* La3Mn2Si2N3 [I4/mmm, No. 139]: r2SCAN + SOC Mn orbital moment for magnetization along the a axis 0.018 μ_B, orbital magnetic moment of manganese with spins along [0 1 0.16] 0.018 μ_B
* La2MnZnC [P4/mmm, No. 123]: r2SCAN + SOC orbital moment per Mn atom (M ∥ c) -0.003 μ_B, Mn orbital moment for magnetization along the a axis 0.002 μ_B
* MnCo2ZnN [P4/mmm]: r2SCAN + SOC Zn orbital moment for magnetization along the a axis -0.002 μ_B
* ScCo4Al3 [P4/mmm]: r2SCAN + SOC Co orbital moment for magnetization along [1 −1 0] 0.029 μ_B, orbital moment per Co atom (M ∥ c) 0.033 μ_B
* MnCo5 [P4/mmm, No. 123]: r2SCAN + SOC orbital moment per Mn atom (M ∥ c) 0.013 μ_B, Mn orbital moment for magnetization along the a axis 0.017 μ_B
* Sr4Fe3MoO12 [Im-3m, No. 229]: r2SCAN + SOC orbital moment per Fe atom (M ∥ c) 0.010 μ_B, Fe orbital moment for magnetization along the a axis 0.016 μ_B
* NiIr2Pt [Pmm2, No. 25]: r2SCAN + SOC orbital moment per Ni atom (M ∥ c) 0.011 μ_B, orbital moment per Pt atom (M ∥ c) 0.023 μ_B, Ni orbital moment for magnetization along the a axis -0.006 μ_B, Pt orbital moment for magnetization along the a axis 0.022 μ_B
* Fe2Rh4ZnGa [P4/mmm, No. 123]: r2SCAN + SOC orbital moment per Rh atom (M ∥ c) 0.032 μ_B, Rh orbital moment for magnetization along the a axis 0.032 μ_B
* Li3MnO2F2 [Cmmm]: r2SCAN + SOC Mn orbital moment for magnetization along the a axis -0.001 μ_B
* K5CoPoO2 [P4/mmm]: r2SCAN + SOC orbital moment per Co atom (M ∥ c) 0.014 μ_B
* Ni2PtAl [P4/mmm, No. 123]: r2SCAN + SOC orbital moment per Ni atom (M ∥ c) 0.025 μ_B, orbital moment per Al atom (M ∥ c) -0.002 μ_B, Ni orbital moment for magnetization along the a axis 0.009 μ_B, Al orbital moment for magnetization along the a axis 0.002 μ_B
* Pd2NiAl [Fmmm]: r2SCAN + SOC orbital moment per Ni atom (M ∥ c) 0.062 μ_B
* Sr3Fe2IrO9 [P-3m1, No. 164]: r2SCAN + SOC orbital moment per Fe atom (M ∥ c) 0.018 μ_B, orbital moment per Ir atom (M ∥ c) -0.005 μ_B, Fe orbital moment for magnetization along the a axis 0.017 μ_B, Ir orbital moment for magnetization along the a axis -0.006 μ_B
* Ta2Nb5Co6 [R-3m, No. 166]: r2SCAN + SOC orbital magnetic moment of cobalt with spins along [1 0.50 −0.02] 0.063 μ_B
* SrMnOSe [P2_1/m, No. 11]: r2SCAN + SOC orbital magnetic moment of manganese with spins along [1 0 0.65] 0.013 μ_B, Mn orbital moment for magnetization along the b axis 0.009 μ_B
* CrSnTe3 [R-3, No. 148]: r2SCAN + SOC orbital moment per Cr atom (M ∥ c) 0.017 μ_B, Cr orbital moment for magnetization along the a axis 0.012 μ_B, Te orbital moment for magnetization along the a axis 0.017 μ_B